Compound; Space group; Theory; Result
trigonal ZnRhPuO₆; P3̄1c; r2SCAN; "NN Rh–O separation 2.01 angstrom; NN Pu–O separation 2.03 angstrom; NN Zn–O separation 2.10 angstrom"
hexagonal Hf₂CTe; P6₃/mmc; r2SCAN; "NN Hf–C separation 2.33 angstrom; NN Hf–Te separation 2.94 angstrom"
cubic ZrNiPdSn; F4̄3m; r2SCAN; "NN Ni–Sn separation 2.79 angstrom; NN Zr–Ni separation 2.79 angstrom; NN Zr–Pd separation 2.79 angstrom"
monoclinic SrIrO₃; C2/c; r2SCAN; "NN Ir–O separation 2.01 angstrom; NN Sr–O separation 2.54 angstrom"